Zr3AlC (space group Cmcm), (010) surface, slab: large / BEEF-vdW, on RPBE's structures / BEEF-vdW adsorption energy of N2 -2.45 eV